First-principles data

Task: estimate the r²SCAN+rVV10 result for tetragonal FrLiSe (P4/nmm).
Answer: electron mass (in the ab plane) 0.25 m_e and electron mass (along c) 0.24 m_e

Q: What does DFT-r2SCAN give for monocalcium aluminate-II?
A: The electron mass (at 32° from c) is 0.43 m_e, the electron mass (along b) is 0.43 m_e and the electron mass (at 32° from the normal to the bc plane) is 0.46 m_e.

Q: What does r²SCAN+rVV10 give for monoclinic C₂₆H₃₀O₁₉ (C2)?
A: The electron mass (along a) is 18 m_e.

Task: estimate the r²SCAN+rVV10 result for monoclinic Tl₃AgNp₂S₆ (C2/m).
Answer: electron mass (at 6° from a) 15 m_e, electron mass (along b) 16 m_e and electron mass (at 6° from the normal to the ab plane) 40 m_e

Task: estimate the DFT-r2SCAN result for triclinic Na₂HgPdF₆ (P1).
Answer: electron mass (at 15° from b) 0.88 m_e, electron mass (at 28° from [10−1]) 1.8 m_e and electron mass (at 11° from [1−11]) 3.2 m_e

Q: What does DFT-r2SCAN give for monoclinic Ag₂MoI₄O₁₄ (C2/c)?
A: The electron mass (at 4° from c) is 1.4 m_e, the electron mass (along b) is 8.2 m_e and the electron mass (at 4° from the normal to the bc plane) is 11 m_e.

Task: estimate the DFT-r2SCAN result for tetragonal Ti₃Pt₄As₄ (I4̄2m).
Answer: electron mass (in the ab plane) 0.80 m_e and electron mass (along c) 0.84 m_e

Task: estimate the r²SCAN+U+rVV10 result for NaTl2MnCl6 (I4/m).
Answer: electron mass (in the ab plane) 3.3 m_e and electron mass (along c) 11 m_e

Task: estimate the DFT-r2SCAN result for trigonal CsSc₃(SeO₃)₂F₆ (P3̄m1).
Answer: electron mass (in the ab plane) 1.4 m_e and electron mass (along c) 4.7 m_e

Q: What does DFT-r2SCAN give for monoclinic NiCr₂S₄ (C2/m)?
A: The electron mass (at 2° from a) is 1.0 m_e, the electron mass (along b) is 1.8 m_e and the electron mass (at 2° from the normal to the ab plane) is 3.2 m_e.

Task: estimate the r²SCAN+U result for monoclinic BaYbFe₄O₇ (P2₁).
Answer: electron mass (at 5° from the normal to the bc plane) 18 m_e and electron mass (along b) 20 m_e

Q: What does DFT-r2SCAN give for monoclinic cadmium chromate (C2/m)?
A: The electron mass (at 13° from [10−1]) is 2.6 m_e, the electron mass (along b) is 3.5 m_e and the electron mass (at 9° from [101]) is 8.0 m_e.

Task: estimate the r²SCAN+U result for La2NiGeO6 (C2/m).
Answer: electron mass (normal to the bc plane) 1.6 m_e, electron mass (along c) 3.0 m_e and electron mass (along b) 3.0 m_e

Q: What does r²SCAN+U+rVV10 give for Ni3Ge2O5(OH)4 (P31m)?
A: The electron mass (in the ab plane) is 0.41 m_e and the electron mass (along c) is 0.65 m_e.

Q: What does r²SCAN+rVV10 give for monoclinic C₆H₈CaO₇ (C2/m)?
A: The electron mass (along c) is 2.4 m_e, the electron mass (along b) is 19 m_e and the electron mass (normal to the bc plane) is 30 m_e.

Task: estimate the r²SCAN+U result for BaCoPuO6 (P-31c).
Answer: electron mass (in the ab plane) 7.3 m_e and electron mass (along c) 34 m_e

Q: What does r²SCAN+U give for trigonal RbCoSbF₆ (P3)?
A: The electron mass (in the ab plane) is 16 m_e.

Q: What does DFT-r2SCAN give for α-Na₂CuP₂O₇?
A: The electron mass (along a) is 3.1 m_e.

Task: estimate the r²SCAN+rVV10 result for triclinic C₁₃H₁₈N₂O₆ (P1̄).
Answer: electron mass (at 2° from b) 1.6 m_e

Q: What does DFT-r2SCAN give for triclinic Li₆Pd₂O₇ (P1̄)?
A: The electron mass (at 18° from [1−10]) is 1.9 m_e, the electron mass (at 7° from the normal to the ab plane) is 4.1 m_e and the electron mass (at 17° from [110]) is 24 m_e.

Q: What does r²SCAN+rVV10 give for hexagonal Zn₂In₂S₅ (P6₃mc)?
A: The electron mass (in the ab plane) is 0.20 m_e and the electron mass (along c) is 0.18 m_e.

Q: What does DFT-r2SCAN give for orthorhombic Ba₂InGaO₅ (Imma)?
A: The electron mass (along b) is 0.28 m_e, the electron mass (along c) is 0.30 m_e and the electron mass (along a) is 0.30 m_e.

Task: estimate the r²SCAN+rVV10 result for monoclinic LaSiTe₃ (P2₁/c).
Answer: electron mass (at 4° from the normal to the bc plane) 0.60 m_e, electron mass (along b) 1.5 m_e and electron mass (at 4° from c) 2.4 m_e

Q: What does DFT-r2SCAN give for Sc3O2F5 (Pnma)?
A: The electron mass (along a) is 4.7 m_e, the electron mass (along c) is 5.2 m_e and the electron mass (along b) is 8.0 m_e.

Q: What does r²SCAN+rVV10 give for monoclinic C₉H₄N₂O₄Pb (P2₁/c)?
A: The electron mass (along c) is 5.3 m_e and the electron mass (along b) is 12 m_e.

Q: What does DFT-r2SCAN give for rhombohedral LiBi₂PdO₆ (R3)?
A: The electron mass (in the ab plane) is 8.5 m_e and the electron mass (along c) is 6.5 m_e.

Q: What does DFT-r2SCAN give for orthorhombic InIrS (Pmn2₁)?
A: The electron mass (along a) is 0.46 m_e, the electron mass (along c) is 1.1 m_e and the electron mass (along b) is 2.0 m_e.

Task: estimate the DFT-r2SCAN result for rhombohedral Th₃AsN₃ (R3̄).
Answer: electron mass (in the ab plane) 0.43 m_e and electron mass (along c) 0.47 m_e

Q: What does r²SCAN+rVV10 give for tetragonal La₅InSe₈ (I4̄)?
A: The electron mass (in the ab plane) is 0.85 m_e and the electron mass (along c) is 1.1 m_e.

Task: estimate the DFT-r2SCAN result for Pb2Cu(PO4)2 (C2/m).
Answer: electron mass (along b) 5.1 m_e and electron mass (at 3° from a) 16 m_e

Task: estimate the r²SCAN+rVV10 result for monoclinic Y₂GeTe₄ (C2/m).
Answer: electron mass (normal to the bc plane) 0.30 m_e, electron mass (along b) 0.37 m_e and electron mass (along c) 0.51 m_e

Q: What does r²SCAN+U give for RbUBr5 (C2/c)?
A: The electron mass (along a) is 19 m_e and the electron mass (along b) is 41 m_e.